Simulation summary

Q: What does r2SCAN+rVV10 with HSE06 band edges give for Fm-3m Pt(100) on P-3m1 Pr2O2S(01-11) (remark: this method failed a lab check: a barrier's change between two metals on one substrate; 4f levels left out)?
A: The electron barrier height is 1.79 eV and the hole barrier height is 2.08 eV.

Task: estimate the HSE06 with r2SCAN's spin-orbit shift result for SnO on WSi2N4.
Answer: theoretical Eg(bottom layer) 2.73 eV and theoretical Eg(top layer) 3.96 eV

Task: estimate the r2SCAN+rVV10 with HSE06 band edges result for Pnma NiSi(001) on Pbam Pb3O4(100) (remark: this method failed a lab check: a barrier's change between two metals on one substrate).
Answer: electron barrier height 0.0126 eV and hole barrier height 1.73 eV

Task: estimate the r2SCAN+rVV10 result for zirconium tritelluride (ZrTe3) [P21/m].
Answer: mass density 6.64 g/cm^3, energy relative to the most stable decomposition products -15 meV atom⁻¹, energy of cohesion 4.17 eV per atom and total DOS at the Fermi energy 0.30 per eV per atom
Measurements on ZrTe3 (P21/m) find a density of 6970 kg/m³.